Computed values

| compound | symmetry | system | functional | remark | result |
|---|---|---|---|---|---|
| FeCoNiB3 | Cm | Li substituting for Ni (site 2 of 2), 1 in 6 | PET-OMat-S (machine-learned potential) | - | substitution energy E_sub 0.61 eV |
| Ag₆Sn₅ | C2/m, #12 | neutral Sn vacancy (4-fold site), 33-atom cell, Ag-rich | DFT (r2SCAN) | doubtful | formation enthalpy 0.48 eV |
| Y2Au2Bi | P4/mbm | (100) surface, 3.9 Å film | DFT (PBEsol) | - | WF 4.20 eV |
| BaSi2 | P4332 | Ce substituting for Ba, 1 in 8 | PBEsol+SOC | doubtful: the moment doesn't fit the electron count, so bands are partly filled on this k-mesh | total spin moment ms of the cell 0.784 μ_B; largest on-site spin moment 0.796 μ_B; maximum absolute m_orb over all atomic sites 0.736 μ_B |
| Pt₅NiAs | Pmmm, #47 | Ge dopant on an As site, 1 in 4 | hybrid DFT (HSE06) | doubtful: the run may have ended in a false, metastable or unconverged electronic or spin state | substitution energy E_sub -1.13 eV |
| In₄Sn₄BiSb₃ | P4̄3m, #215 | - | DFT (PBEsol) | doubtful: the cell and its end members may not have kept one structure | formation energy referenced to the F4̄3m phases of InSnBi and InSnSb -1.055 meV per atom |
| RbCdSbCl6 | P312 | - | DFT (r2SCAN) | - | ΔEf -1.40 eV atom⁻¹ |
| ordered Ta₀.₂₅Nb₀.₇₅S₂ | Imm2, #44 | - | r²SCAN+D3(BJ) | - | ΔEf -1.27 eV atom⁻¹ |